DFT results

Mg2Co3Ga (P63/mmc)
functional: PET-OMat-S (machine-learned potential)
G_Hill: 46.07 GPa
polycrystalline Young's modulus (Hill): 121.3 GPa
C11: 176.8 GPa
C12: 95.88 GPa
C13: 67.21 GPa
C33: 177.5 GPa

V2ZnHg3Ga2 (No. 69)
functional: PET-OMat-S (machine-learned potential)
G_Hill: 31.17 GPa
polycrystalline Young's modulus (Hill): 83.60 GPa
maximum phonon frequency at Γ (simulation cell): 200.2 cm^-1
mixing enthalpy with respect to P4/mmm VZn2Ga and P4/mmm VHg2Ga: 30.11 meV per atom
ν (Hill average): 0.341
longitudinal wave speed c_L in a polycrystal: 3.454 km/s